DFT results

Within DFT-HSE06, an O vacancy near the interface of SiO2 on the polar faces of 4H-SiC (3.1 Å into the amorphous SiO2 from interface 1, the Si face, (0001), of 4H-SiC against SiO2, at a site bonded to 2 Si) (remark: one site in one model; shallow levels aren't counted) is found to have a most stable defect charge state at the valence-band edge of 4H-SiC of 2 e and a most stable charge state when EF lies at the CBM of 4H-SiC of 0.00 e.